Calculated properties

Calculations on PdBaF₅ (space group Immm) with r2SCAN meta-GGA yield a unit-cell edge length a of 4.390 Å, a lattice parameter b of 6.715 Å, a cell parameter along the c axis of 8.932 Å, a density ρ of 4.272 g/cm^3, an average nearest-neighbor distance of 2.066 Å and a d_min(Ba–first shell) of 2.529 Å.
Calculations on CSi5 (space group C222) (+1.5% biaxial strain in the (010) plane) with HSE06 hybrid DFT yield a computed smallest direct gap of 0.580 eV.